DFT results

| Crystal | Space group | Case | Method | Remark | Isotropic ²⁹Si hyperfine coupling a [MHz] | Axial ²⁹Si hyperfine coupling b (A∥ = a + 2b) [MHz] |
|---|---|---|---|---|---|---|
| diamond cubic silicon | Fd3̄m | Sn_Si-In_Si, charge 0, spin 1/2, about C3v symmetry, nucleus: Si with 4 Si at 2.35 to 2.36 Å, 3.76 Å from the atom with the most spin, mean of 3 alike | PBEsol on HSE06 geometries | the isotropic part lacks core polarization | -8.29 | -3.68 |
| sinoite (disilicon dinitride oxide) | - | Va_Si defect, charge -3, spin 1/2, about C1 symmetry, nucleus: Si with 2 O at 1.67 Å and 2 N at 1.67 to 1.74 Å, part of the defect, 1.67 Å from the atom with the most spin | HSE06 hybrid DFT | the isotropic part lacks core polarization | 27.8 | -2.35 |
| α-quartz SiO2 | P3221 | N on O's site next to P on Si's site, charge -1, spin 1/2, about C1 symmetry, nucleus: Si with 4 O at 1.60 to 1.62 Å, 2.99 Å from the atom with the most spin | HSE06 hybrid DFT | this charge is never the stable one; the isotropic part lacks core polarization | 9.72 | 0.52 |
| 4H-silicon carbide | P6₃mc | Ti_Si defect, 4H polytype, charge -1, spin 1/2, on the quasi-cubic site of Si, about C1 symmetry, nucleus: Si with 4 C at 1.84 to 1.91 Å, 3.02 Å from the atom with the most spin | PBEsol on HSE06 geometries | not fully relaxed; sensitive to the k-mesh; rough, as it's sensitive to the k-mesh; the isotropic part lacks core polarization | -56.0 | -0.63 |
| beta-silicon nitride | P6₃/m | Fe_Si defect, charge -2, spin 2, about Cs symmetry, nucleus: Si with 4 N at 1.65 to 1.75 Å, 3.08 Å from the atom with the most spin | r2SCAN on HSE06 geometries | the isotropic part lacks core polarization | -1.53 | -0.38 |